Calculated properties

Within hybrid DFT (HSE06), interstitial H near the interface of amorphous Al2O3 on β-Ga2O3(-201) (0.0 Å into the β-Ga2O3 from interface 2, bonded to 1 O at charge +1, bonded to 1 Ga at charge -1) (remark: one site in one model; one charge is only metastable; the H stays a proton, with its electrons on the stack's own atoms; this method missed its lab check) is found to have an ε(+1/0) − E$_{VBM}$(β-Ga$_{2}$O$_{3}$) of 5.13 eV, a transition level below conduction band of β-Ga2O3 (+1/0) of -0.94 eV, a defect level (+1/0) above E$_{V}$ of a-Al$_{2}$O$_{3}$ of 4.42 eV and an E$_{C}$ − E$_{t}$ (+1/0, a-Al$_{2}$O$_{3}$) of 1.02 eV.